First-principles data

nickel monoaluminide in Pm-3m, Ag in solid solution, Δμi ≤ 0 and vacancy E_f ≥ 0 as the only bounds on the rich limits, no limits from other compounds by optB86b-vdW on r2SCAN geometries (remark: the same calculation in r2SCAN missed its lab check) → equilibrium activation energy of diffusion by Al vacancies, from its most stable site (Ni-rich) 2.73 eV, equilibrium activation energy of diffusion by Al vacancies, from its most stable site (Al-rich) 4.62 eV
CuAl2 in I4/mcm, dissolved Hf, rich limits set by the pure elements or spontaneous vacancies, ignoring other compounds by PBEsol on r2SCAN geometries (remark: the same calculation in r2SCAN missed its lab check) → equilibrium activation energy of diffusion by Al vacancies, from its most stable site (Cu-rich) 1.81 eV, equilibrium activation energy of diffusion by Al vacancies, from its most stable site (Al-rich) 2.07 eV
Al3Sc in Pm-3m, dissolved Rh, rich limits set by the pure elements or spontaneous vacancies, ignoring other compounds by DFT (r2SCAN) (remark: this method missed its lab check) → equilibrium activation energy of diffusion by Al vacancies, from its most stable site (Al-rich) 3.27 eV, equilibrium activation energy of diffusion by Al vacancies, from its most stable site (Sc-rich) 2.61 eV
titanium trialuminide in I4/mmm, Ag in solid solution, Δμi ≤ 0 and vacancy E_f ≥ 0 as the only bounds on the rich limits, no limits from other compounds by optB86b-vdW on r2SCAN geometries (remark: the same calculation in r2SCAN missed its lab check; this route is in doubt) → equilibrium activation energy of diffusion by Al vacancies, from its most stable site (Ti-rich) 2.68 eV, equilibrium activation energy of diffusion by Al vacancies, from its most stable site (Al-rich) 3.79 eV